DFT results

| crystal | symmetry | functional | remark | formation energy referenced to the Cm phases of TaNbAs4 and TaNbP4 [meV atom⁻¹] |
|---|---|---|---|---|
| ordered Ta0.5Nb0.5As1.75P0.25 | No. 1 | SCAN | doubtful: it includes the strain energy of another functional's geometry | 7.394 |